Simulation summary

Q: What does r2SCAN give for cubic AgPdTe [F-43m]?
A: The Re(ε) at 633 nm is 1.4 and the imaginary part of the dielectric constant at a wavelength of 633 nm is 2.5.

Q: What does r2SCAN+rVV10 give for rhombohedral Y8ZnAs3Te4 [R-3m]?
A: The Re(ε) at 633 nm is 4.4 and the imaginary part of the dielectric constant at a wavelength of 633 nm is 4.7.